Computed values

* Si dangling bond (backed by three N) with added H near the interface of SiO2 on Si3N4, 2.0 Å into the amorphous Si3N4 from interface 1: HSE06 (remark: one site in one model) net spin magnetic moment in charge state 0 0.00 μ_B
* vacant O site near the interface of the HfO2/SiO2 stack on the (001) face of Si, 1.6 Å into the amorphous HfO2 from interface 2, the first interface of SiO2 with HfO2, at a site bonded to 3 Hf: HSE06 (remark: one site in one model; the defect moves or rebonds away from this site) net spin magnetic moment in charge state 0 0.00 μ_B, nearest Hf–Hf spacing across the vacancy for q = 0 3.82 Å
* an N vacancy near the interface of Si3N4 on Si(001), 2.3 Å into the amorphous Si3N4 from interface 2, at a site bonded to 3 Si: HSE06 (remark: one site in one model) net spin magnetic moment in charge state +1 0.00 μ_B, nearest Si–Si spacing across the vacancy for q = +1 2.46 Å
* interface-adjacent O vacancy for o-Hf0.5Zr0.5O2(100) on a-SiO2, 3.0 Å into the orthorhombic Hf0.5Zr0.5O2 from interface 1, at a site bonded to 2 Hf + 2 Zr: HSE06 (remark: one site in one model) net spin magnetic moment in charge state 0 0.00 μ_B, nearest Hf–Hf spacing across the vacancy for q = 0 3.44 Å
* interstitial hydrogen near the interfaces of SiO2 on the polar basal faces of 4H-SiC, 7.0 Å into the 4H-SiC from interface 2, the C face, (000-1), of 4H-SiC against SiO2, bonded to 1 C + 1 Si at charge +1, bonded to 4 Si at charge -1: HSE06 (remark: one site in one model) net spin magnetic moment in charge state +1 0.00 μ_B, shortest bond length of the H atom, to C, charge state +1 1.112 Å, partial charge of the hydrogen atom from intrinsic atomic orbitals, charge state +1 0.23 e
* V_O defect in the interface region of a-HfO2 on a-In2O3, 3.0 Å into the amorphous HfO2 from interface 2, at a site bonded to 3 Hf: HSE06 (remark: one site in one model) net spin magnetic moment in charge state +2 0.00 μ_B, nearest Hf–Hf spacing across the vacancy for q = +2 3.42 Å
* SiO2/Si(001) (model 4), Si dangling bond (backed by three Si, a model of the Pb1 centre) near the interface, 0.8 Å into the Si from interface 2: HSE06 (remark: one site in one model) net spin magnetic moment in charge state +1 0.00 μ_B, nearest-neighbour distance of the Si atom (Si–Si), q = +1 2.327 Å, partial charge of the silicon atom from intrinsic atomic orbitals, charge state +1 0.16 e
* Ca atom inserted into amorphous AlN, charge 0, mean over cells' lowest sites: r²SCAN (remark: a learned potential made the glass) total spin magnetic moment 0 μ_B